formula & space group & theory & volume [Å³ per atom] \\
\hline
tetragonal AlInTl2Te4 & P4/nbm & r2SCAN+rVV10 & 32.0 \\
monoclinic Sn3AuSr3 & C2/m & r2SCAN & 31.2 \\